Computed values

ordered Ba0.5Sr0.5WO3 (P4/mmm, tetragonal)
functional: PET-OMat-S (machine-learned potential)
average volume per atom: 14.2 Å3/atom